Simulation summary

| Crystal | Symmetry | System | Method | Remark | Result | lab value |
|---|---|---|---|---|---|---|
| orthorhombic In2Ga2AlN5 | Imm2, #44 | - | GGA-PBEsol | - | longitudinal speed of sound in a polycrystal 6.672 km/s; transverse speed of sound in a polycrystal 3.640 km/s; elastic Debye temperature 518.4 K | - |
| trigonal BaYCu2Ge2 | P-3m1, #164 | - | r²SCAN | - | formation energy -0.61 eV/atom | - |
| hexagonal Cr2AlB | P63/mmc, #194 | - | PET-OMat-S (machine-learned potential) | - | formation energy -0.12 eV/atom | - |
| Ba4SbICl4 | Cm | - | GGA-PBEsol | - | electron effective mass 0.78 m_e | - |
| chalcopyrite ZnSiAs2 | I-42d | at 1.5 GPa | DD-RSH-CAM | - | theoretical band gap 1.75 eV | ZnSiAs2 (chalcopyrite, I-42d) at ambient pressure: band gap = 1.7 eV (300 K, direct) |
| tetragonal CaPtGeSi2 | I4mm, #107 | in the CaNiGeSi2 lattice | GGA-PBEsol | - | lowest optical phonon at the zone centre (negative if imaginary) 98.30 cm⁻¹ | - |
| Ti4GaGe | P-6m2 | - | HSE | - | shear modulus (Hill average) 80.51 GPa; Young's modulus (Hill average) 203.0 GPa; elastic constant C11 256.3 GPa; elastic constant C12 123.6 GPa; elastic constant C13 63.39 GPa; elastic constant C33 264.6 GPa | - |
| Ag2SnSb | Fm-3m | - | r²SCAN | without LO-TO splitting | highest zone-center phonon 69 cm-1 | - |
| monoclinic SnPt3S8 | C2/m, #12 | - | r2SCAN+D3(BJ) | - | formation energy -0.55 eV/atom | - |
| tetragonal TiPd2Cu | I4/mmm, #139 | - | GGA-PBEsol | doubtful | Drude plasma energy (along c) 5.033 eV | - |
| rhombohedral LiZnH3 | R-3c, #167 | - | vdW-DF2 | - | electron effective mass 0.55 m_e | - |
| tetragonal TiZn2Al | P4/mmm, #123 | - | OFR2 | - | volume 14.6 Å³/atom | - |
| monoclinic Zn5SeS3Te | Cm, #8 | - | r²SCAN | - | formation energy -0.85 eV/atom | - |
| tetragonal HfSc3Ga4Sb4 | I4mm, #107 | - | r2SCAN+rVV10 | - | density of states within about 0.4 eV of the Fermi level 0.396 states/eV per atom | - |
| orthorhombic Ba6SrCa2Zn3 | Cmm2, #35 | - | GGA-PBEsol | doubtful: it relaxed to a cell whose proportions differ from the given one's by over 8% | theoretical band gap 0.00 eV | - |
| Be5Pt | F-43m | - | GGA-PBEsol | - | volume 8.7 Å³/atom | - |
| hexagonal CsAgSe | P63/mmc, #194 | - | HSE | - | theoretical smallest direct gap 1.214 eV | - |
| orthorhombic BaSrO4 | Pmmm, #47 | superlattice with 1/1 periodicity | r²SCAN | - | volume 16.9 Å³/atom | - |
| KSe | P-6m2 | - | PBEsol+D3(BJ) | - | theoretical smallest direct gap 1.161 eV | - |
| monoclinic Ba8PdPtP2 | C2/m, #12 | - | SevenNet-0 (machine-learned potential) | - | highest zone-centre vibration of the computed cell 187.3 cm⁻¹; energy of mixing from Ba4PtP and Ba4PdP in the P2/m structure -1.313 meV/atom | - |
| rhombohedral Ti2WAl3 | R-3m, #166 | - | GGA-PBEsol | - | formation energy -0.22 eV/atom | - |
| tetragonal MgHgZn2Se4 | P-4m2, #115 | -1.5% (001) biaxial strain | r²SCAN | - | volume 24.9 Å³/atom | - |
| orthorhombic SrAuP | Cmcm, #63 | - | PET-OMat-S (machine-learned potential) | - | volume 23.6 Å³/atom | - |
| Ti3Au | I4/mmm | - | TPSS | - | formation energy -0.23 eV/atom | - |
| Mg3ZnO4 | Pmm2 | at 16 GPa | LC-ωPBE | - | theoretical smallest direct gap 10.55 eV | - |
| double antiperovskite Li6OSI2 | - | - | HSE | - | volume 16.9 Å³/atom | - |
| AgBi3Se6 | P-1 | - | HSE | - | density of states within about 0.2 eV of the Fermi level 0.187 states/eV per atom | - |
| Cu3Au-type NbIr3 | - | (001) in-plane biaxial strain of +2.25%, no out-of-plane cell relaxation | AM05 | - | density of states within about 0.2 eV of the Fermi level 0.432 states/eV per atom; mean Fermi velocity 5.688 10⁵ m/s; energy relative to the unstrained cell 34.65 meV/atom; mean in-plane stress, positive in tension 16.14 GPa | - |
| PbO | I4/m | - | PET-OMAD-S (machine-learned potential) | - | mean lattice thermal conductivity at 300 K 1.760 W/(m K); lattice thermal conductivity across the c axis at 300 K 0.709 W/(m K); lattice thermal conductivity along the c axis at 300 K 3.862 W/(m K); mean lattice thermal conductivity at 300 K with a single isotope of each element 1.763 W/(m K) | PbO (phase not stated): thermal conductivity = 2.9 W/(m K) (polycrystal, 311 K), thermal conductivity = 2.77 W/(m K) (ceramic, 310.9 K, bulk density 7.98 g/cm3), thermal conductivity = 2.77 W/(m K) (ceramic, 311 K, bulk density 7.98 g/cm3, not fully dense) |
| tetragonal CsRbCaCl4 | I4mm, #107 | - | r²SCAN | - | electron effective mass 0.45 m_e | - |
| tetragonal Ti2Co | I4/mmm, #139 | at a pressure of 8 GPa | PET-OMat-S (machine-learned potential) | - | lowest optical phonon at the zone centre (negative if imaginary) 199.6 cm⁻¹ | - |
| monoclinic Mg2PbSnS4 | P2/m, #10 | - | MACE-MPA-0 (machine-learned potential) | - | bulk modulus 62 GPa | - |